Simulation summary

r2SCAN meta-GGA gives AlMgPd2 (P4/mmm) (remark: doubtful: the cell and its end members may not have kept one structure) an E_mix (ref. PdAl and PdMg, both Pm-3m) of -24.89 meV atom⁻¹.